compound  space group  case  theory  hole conductivity effective mass (directional harmonic mean) [m_0]
SnZrPb$_2$O$_6$  R3m  +1.6% biaxial strain in the (0001) plane, other dimensions held  DFT (PBE)  0.950